DFT results

Y3ScO6 [R-3, no. 148], at 8 GPa by HSE06 → computed smallest valence-to-conduction band gap at the same k-point 6.473 eV
CdSnAsP [P1] by r2SCAN → cell volume per atom 26.9 Å³/atom
Sr2PtCoSi2 [P-4m2] by MS-PBEl → formation energy from the elements -0.56 eV/atom
MoZrN2 [P-6m2, no. 187] by PBEsol → electronic DOS in a window of about ±0.2 eV centered on the Fermi energy 0.529 states/eV per atom
Al7PSb6 [I-4m2, no. 119], +1% [100] uniaxial strain by PET-MAD-S 1.6+D3(BJ) (machine-learned potential) → cell volume per atom 27.8 Å³/atom
La6BiSe8 [Fm-3m] by HSE06 (remark: without LO-TO splitting) → top zone-centre optical mode 182 1/cm
Cr3Sn [Pm-3n, no. 223] by WC → formation energy from the elements 0.21 eV/atom
Ti5TaRu6 [Cmmm, no. 65], biaxial ε_∥ = -3%, (100) plane by PBEsol → electronic DOS in a window of about ±0.4 eV centered on the Fermi energy 0.479 states/eV per atom, strain energy per atom 38.76 meV/atom, direction-averaged in-plane stress σ_ip (positive for tension) -14.70 GPa